Crystal, Space group, Functional, Compression modulus [GPa], lab value
ordered Sc₀.₈Al₀.₂N, "C2/m, no. 12", PET-OMat-S (machine-learned potential), 199, -
PbNaO₂, "P4/mmm, no. 123", SevenNet-0 (machine-learned potential), 79, -
Y₂Sc₃InP₆, "Cm, no. 8", PET-OMat-S (machine-learned potential), 85, -
ordered Ge₀.₂₅Si₀.₇₅O₂, "C2/m, no. 12", rigid-ion Morse (force field), 296, -
Al, -, DFT-LDA, 84, bulk modulus 75 GPa (293 K)
In3PAs2, P3m1, DFT (PBE), 52, -
NaGaS2, I4/mcm, PET-OMat-S (machine-learned potential), 31, -
MnFe4Ni5, P2/m, MACE-MPA-0 (machine-learned potential), 168, -